First-principles data

| Compound | Symmetry | Theory | Electronic DOS at the Fermi energy [per eV per atom] |
|---|---|---|---|
| monoclinic HfTaNiSi2 | C2/m | DFT-r2SCAN | 0.44 |
| ScRh3B | Pm-3m | DFT-r2SCAN | 0.68 |
| orthorhombic Zr2B | Cmcm | DFT-r2SCAN | 0.69 |
| rhombohedral PbTi4S8 | R-3m | DFT-r2SCAN | 0.48 |
| triclinic V6Ga2Al | P-1 | DFT-r2SCAN | 0.75 |
| TiCuSi2 | I4/mmm | DFT-r2SCAN | 0.35 |
| Ca3LuTi4O12 | Pm | r2SCAN+U | 0.16 |
| schreibersite (Fe2NiP) | - | DFT-r2SCAN | 0.57 |
| monoclinic Co3O5F | P2/m | r2SCAN+U | 0.26 |
| tetragonal TiPdCd | P4/nmm | DFT-r2SCAN | 0.62 |
| monoclinic BaAu2In5 | C2/m | DFT-r2SCAN | 0.34 |
| tetragonal Mg2CuAg | P4/mmm | DFT-r2SCAN | 0.27 |
| orthorhombic Sn3TeSe2 | Immm | r2SCAN+rVV10 | 0.020 |
| HfRhPtZn | F-43m | DFT-r2SCAN | 0.66 |
| tetragonal YCu2Sb2O4S2 | I4/mmm | r2SCAN+rVV10 | 0.23 |
| tetragonal ScNiIrGa | I-4m2 | DFT-r2SCAN | 0.31 |